Crystal; Symmetry; Functional; Result
GeSn (Sn fraction 0.0625)/Ge on a (001) Si0.25Ge0.75 substrate; -; HSE06+SOC; "electron barrier from the first layer into the second 0.0569 eV; hole barrier from the first layer into the second 0.126 eV; calculated first layer's gap 0.521 eV; calculated second layer's gap 0.704 eV"
Ge(110)–Y3Ge5 interface; -; r²SCAN with HSE06 band edges; "electron barrier 0.693 eV; hole barrier -0.0399 eV"
RbCaF3(100) on K2PtCl4(001); -; r²SCAN+rVV10; "work of separation 0.540 J/m²; shortest distance across 2.55 Å; interface dipole 0.827 eV"
tetragonal Zr3ReOsSi2; #109; r2SCAN meta-GGA; "strain at the best match to diamond(001) that keeps its symmetry 0.5 %; smallest cell that fits diamond(001) within 2% 13 Å²; strain at the best simple match to diamond(001) that keeps its symmetry 0.5 %; strain at the best simple match to diamond(001) 0.5 %"
Si(110)/RbLaO2(10-14), fit 2; -; r²SCAN+rVV10 with HSE06 band edges; "valence offset (film less substrate) 1.30 eV; conduction offset (film less substrate) -2.33 eV"
trigonal Ta7C3; #147; r2SCAN meta-GGA; formation energy -0.56 eV per atom
GeSn (Sn fraction 0.0625)/GaAsSb (Sb fraction 0.5) on a (110) In0.325Ga0.675As substrate; -; HSE06+SOC; "hole barrier from the first layer into the second 0.210 eV; calculated first layer's gap 0.148 eV; calculated second layer's gap 0.832 eV"
SrHCl(001)/Rb2HgO2(001), fit 2; -; r²SCAN+rVV10 with HSE06 band edges; "valence offset (film less substrate) -3.12 eV; conduction offset (film less substrate) -1.48 eV"